Simulation summary

[HSE06] O vacancy near the Si(001)/SiO2 boundary (model no. 3), 0.4 Å from interface 1 in a-SiO2, coordinated by 2 Si (remark: one site in one model; a metastable level; this method missed its lab check): thermodynamic transition level ε(+2/+1) relative to the Si valence band maximum = 0.27 eV, trap depth below the Si conduction band, +2/+1 transition = 0.86 eV, trap energy ET − EV for the +2/+1 transition, with respect to the a-SiO2 valence band = 3.72 eV, E_CBM(a-SiO2) − ε(+2/+1) = 3.75 eV
[HSE06] Si vacancy with added H near the interface of Si4O5N2 on Si(001), 3.4 Å on the silicon side of interface no. 1 (remark: one site in one model; this method missed its lab check): thermodynamic transition level ε(+1/0) relative to the Si valence band maximum = 0.10 eV, thermodynamic transition level ε(0/-1) relative to the Si valence band maximum = 0.73 eV
[r2SCAN] N-vacancy defect near the interface between Si2N2O and Si(001), 1.4 Å from interface 1 in a-Si2N2O, coordinated by 3 Si (remark: one site in one model; a metastable level in HSE06; includes a wider rearrangement of the stack; the same calculation in HSE06 missed its lab check): thermodynamic transition level ε(0/-1) relative to the Si valence band maximum = 0.65 eV
[TASK] an N vacancy near the interface of Si3N4 on Si(001), 2.1 Å into the amorphous Si3N4 from interface 1 (remark: one site in one model; one charge is only metastable; the defect moves or rebonds away from this site; the same calculation in HSE06 missed its lab check): thermodynamic transition level ε(+1/0) relative to the Si valence band maximum = 1.55 eV, thermodynamic transition level ε(+1/-1) relative to the Si valence band maximum = 1.36 eV